Compound, Space group, Theory, Heat of formation [eV atom⁻¹], measured
Mn2I3Br, P3m1, r²SCAN+rVV10, -0.90, -
RhVO4 (rhodium vanadium oxide), I4_1md, DFT-r2SCAN, -1.83, -
orthorhombic-II HfO2, -, DFT-r2SCAN, -3.69, HfO2 (phase not stated): formation enthalpy = -1113.7 kJ/mol
Zr2MoO6F2, Cmm2, r²SCAN+rVV10, -3.21, -
SrAlSn, P3m1, DFT-r2SCAN, -0.50, -
MgNbC2O5, C2/m, r²SCAN+rVV10, -2.01, -
La3WO6(BO3), P63, DFT-r2SCAN, -3.32, -
Sc-Mo compound ScMo7, Im-3m, DFT-PBEsol, 0.04, -